Simulation summary

We ran PBEsol on monoclinic (P21/c) ZrO2 with Ca on 6.25% of the cation sites and Mo on 6.25% of the cation sites (stress-free, one quasi-random Zr28Ca2Mo2O64 cell) (remark: not checked against measurements) and found that its ΔE relative to the polar Pca2_1 phase is -39.5 meV per formula unit.

When an O atom (of a hydroxyl; neighbours In at 2.12 Å (which has 5 O), In at 2.14 Å (5 O), In at 2.63 Å (6 O); H at 0.991 Å; 0.99 Å from the defect) at interstitial H (charge +1; as a hydroxyl; nearest metals Ga at 2.6 Å, In at 2.7 Å, In at 2.8 Å, In at 2.9 Å and Zn at 3.3 Å) in amorphous In-Ga-Zn oxide (In:Ga:Zn = 5:1:6) is calculated with r²SCAN with half a core hole (remark: such values missed their lab check; a learned potential made the glass), the ΔE_onset (O K-edge XAS, relative to the same atom without the defect) is 2.13 eV and the change in oxygen K-edge X-ray absorption centroid energy from that of the same atom without the defect is 1.75 eV.

We ran HISS on Hf on Si's site next to a vacancy of N in beta-Si3N4 (space group P63/m) (on the N site with 3 Si neighbours at a mean 1.73 Å, net spin 0 μB at charge +3 and 1 μB at charge +2, in a metastable form at charge +2) (remark: one charge is never the lowest (negative U); such values missed their lab check) and found that its E(q = +3, R_eq of q = +2) − E(q = +3, R_eq of q = +3) is 1.62 eV and its E(q = +2, R_eq of q = +3) − E(q = +2, R_eq of q = +2) is 1.72 eV.

We ran r2SCAN on a Ga atom (bonded to 4 O; 3.83 Å from the defect) at an O vacancy holding one H (charge -1; as H on metal; the missing O was bonded to 3 Ga; nearest metals Ga at 1.5 Å, Ga at 1.5 Å, Ga at 1.8 Å, Ga at 3.3 Å and Ga at 3.5 Å) in a-GaZnO (Ga:Zn = 5:1) (remark: not checked against measurements; a learned potential made the glass; metals trap two of the electrons; without the cell's charged background, about 0.2 eV higher per unit of positive charge; with the core hole its sign may differ) and found that its initial-state Ga 1s core-level binding energy shift relative to the Ga average in the defect-free film is 0.17 eV and its initial-state ΔBE(Ga 1s) vs. the same atom without the defect is -0.23 eV.

When an O atom (bonded to 3 In and 1 Ga; 2.88 Å from the defect) at an O vacancy with one H 4.0 Å away (charge -1; as H on metal; the missing O was bonded to 2 In and 2 Zn; the metals nearest to the vacant site are Ga at 1.6 Å, In at 1.6 Å, Zn at 2.1 Å, Ga at 3.2 Å and Zn at 3.4 Å) in amorphous mixed oxide of indium, gallium and zinc in the atomic proportions 3:1:1 is calculated with HSE06 on r²SCAN geometries (remark: such values missed their lab check; a learned potential made the glass; it may ionize in a larger cell; metals trap two of the electrons, and in HSE06 such forms are almost never as stable as charge +1), the C_Q (e²qQ/h) of ¹⁷O is -1.90 MHz.

When a freestanding (-111)-oriented monoclinic ZrO2 (P21/c) thin film with a thickness of 6 cation layers (with 2 H2O taken up on each face, doped with 1 Al for Zr and 1 interstitial H per 44 Å² cell, dopants in the second cation layer) is calculated with one-shot HSE06 on r²SCAN+rVV10 orbitals and geometries (remark: not checked against measurements; sensitive to the arrangement of H; the k-mesh can miss a band edge), the ionization energy of the surface near the dopants is 7.25 eV, the ionization energy I of the face farther from the dopants is 7.37 eV, the E_vac − E_CBM at the surface near the dopants is 1.87 eV, the electron affinity E_ea of the film face away from the dopants is 1.99 eV and the computed E_g (counting any surface states) is 5.4 eV.

When an O atom (neighbours Zn at 1.88 Å (which has 4 O), Zn at 1.88 Å (4 O), In at 2.03 Å (5 O); 2.48 Å from the defect) at interstitial H (charge -1; as H on metal; nearest metals In at 1.8 Å, In at 2.0 Å, Zn at 2.4 Å, Zn at 2.7 Å and In at 3.2 Å) in amorphous In-Ga-Zn oxide (In:Ga:Zn = 2:1:2) is calculated with r²SCAN ΔSCF (remark: not checked against measurements; a learned potential made the glass; usually not the lowest form at this charge; without the cell's charged background, about 0.2 eV higher per unit of positive charge), the O 1s binding energy relative to the average for oxygen in the defect-free film is -0.75 eV.

We ran B3LYP-D4/C-PCM with no outer waters on aqueous [Ti(C6H4O2)2(OH)(H2O)]⁻ (distorted octahedral, singlet, ligand bound by 4 phenolic O; ligand, in any protonation state: catecholate) and found that its O–H bond length for the most positively charged H is 0.971 angstrom, its zero-point energy is 555.8 kJ mol⁻¹ and its ligancy of Ti is 6.